Calculated properties

r2SCAN run on AuBa2Ge3 (space group No. 69) finished: Ba 5p electron count per atom (filled states) = 6.0, centroid of the occupied Ba 5p PDOS (EF = 0) = -13.85 eV, Au 5d electron count per atom (filled states) = 9.7, centroid of the occupied Au 5d PDOS (EF = 0) = -4.99 eV, Ge 4s electron count per atom (filled states) = 1.5, centroid of the occupied Ge 4s PDOS (EF = 0) = -8.66 eV
r2SCAN run on Ir3NiZr2Si4 (space group No. 115) finished: Si 3p electron count per atom (filled states) = 2.9, centroid of the occupied Si 3p PDOS (EF = 0) = -4.47 eV
r²SCAN+rVV10 run on ZrPu2K3Se6 (space group No. 12) finished: K 3p electron count per atom (filled states) = 6.0, centroid of the occupied K 3p PDOS (EF = 0) = -15.11 eV, Pu 6d electron count per atom (filled states) = 2.0, Pu 5f electron count per atom (filled states) = 5.5, centroid of the occupied Pu 5f PDOS (EF = 0) = -0.99 eV, Zr 4d electron count per atom (filled states) = 2.6
r²SCAN+U run on tetragonal perovskite CoBiO3 finished: Bi 6s electron count per atom (filled states) = 1.7, DOS-weighted average of E − E_VBM over occupied Bi 6s states = -8.33 eV, Bi 6p electron count per atom (filled states) = 1.3, DOS-weighted average of E − E_VBM over occupied Bi 6p states = -3.47 eV, Co 3d electron count per atom (filled states) = 6.9, DOS-weighted average of E − E_VBM over occupied Co 3d states = -4.06 eV